DLPNO-CCSD(T)/CBS//B3LYP-D4 plus ωB97M-V/SMD solvation run on aqueous Si-N scission with F⁻ as the etching species (SiF3-NHCH3 cluster for SiCN), associative alternative to the lowest reaction path identified, at 1 M etchant with 3 more explicit waters (remark: this method missed its lab check; ωB97M-V's Si-N barriers are far below those from measured etch rates) finished: Gibbs energy barrier at 25 °C (largest rise from the reactants or any minimum reached first) = 41.6 kJ/mol